Calculated properties

Calculations on [Y(SO4)(OH)(H2O)6] in aqueous solution (dodecahedral, singlet, ligand bound by 1 sulfuryl O; ligand, in any protonation state: sulfate) with ωB97M-V/SMD//B3LYP-D4 with no outer waters yield a bond order (Wiberg) between Y and the ligand sulfuryl O of 0.39, a WBI(Y–OH) of 0.67, a lowest Y–OH2 Wiberg bond index of 0.25 and a highest WBI among the Y–H2O bonds of 0.29.